Computed values

Crystal  Symmetry  Functional  Magnetic moment per atom [Bohr magnetons per atom]
Ba3Mn2HfO9  #194  r2SCAN+U  0.00